rutile TiO2 supercell (8 formula units) with 1 Y substituting for Ti and 1 Cl for O, most stable configuration found, fully relaxed cell, monoclinic Cm, parent rutile axes with a ≤ b, monodomain, constant strain, T = 0 K; DFT-LDA (remark: the same calculation in r2SCAN+rVV10 missed its lab check; the cell is polar, so this may be a frozen ferroelectric's response; undoped rutile TiO2 comes out much too soft); min. principal dielectric constant (static) 19.7; middle principal value of the diagonalised static permittivity tensor 42.4; highest principal value of the static permittivity tensor 114